Computed values

According to r2SCAN+rVV10, a P atom occupying an O lattice site (site 2 of 2) in Fe₂TeO₆ in P4₂/mnm, tetragonal (8.33% P doping) has a N(E) within ~0.4 eV of E_F of 0.195 states/eV per atom, an electron spin polarization in an energy window around E_F of -74.71 %, a total magnetization of the cell of 11.18 μB and a maximum spin magnetic moment on a single atom of 4.071 μB.

At the DFT (PBE) level, the (0 1 0) surface of TaNbAsP in Imm2, orthorhombic (5.1 Å thick) shows a N(E) within ~0.2 eV of E_F of 0.881 states/eV per atom.